Crystal, Symmetry, System, Method, Ionization potential [eV], experiment
orthorhombic ordered CsGaBr1.5Cl1.5, Fmm2, "(110) surface, 11.3 Å film", PBEsol, 5.52, -
rhombohedral ordered ZnS0.2Se0.4Te0.4, R3m, "(11-20) surface, 4.1 Å film", AM05, 5.55, -
trigonal ZnSiP2 (zinc silicon phosphide), P3m1, "(11-20) surface, 7.6 Å film", PBE, 5.16, -
CdGePAs, R3m, "(11-20) surface, 8.2 Å film", PBEsol, 5.08, -
CuYOS, R3m, "(11-20) surface, 7.6 Å film", PBEsol, 4.12, -
Na2S (sodium sulfide), -, "(111) film, about 11 Å thick, with Ag for the outermost Na", PBE+D3(BJ), 5.32, -
GaAlNP, R3m, "(11-20) surface, 3.5 Å film", PBE+D4, 4.87, -
Si4H, -, "sheet, with Br for the outermost H", PBEsol, 5.03, -
Mg2SnS3, P-3m1, "(10-10) surface, 9.8 Å film", r2SCAN, 4.35, -
HfGeO4, Cmmm, "(100) surface, 13.1 Å film", optB88-vdW, 8.00, -
tetragonal Li3SbO4 (lithium orthoantimonate), I4/mmm, "(100) surface, 8.3 Å film", PBEsol, 6.01, -
B3 zinc oxide, -, "(110) surface, 6.5 Å film", PBE, 6.00, ZnO (P63mc): ionisation energy = 7.92 eV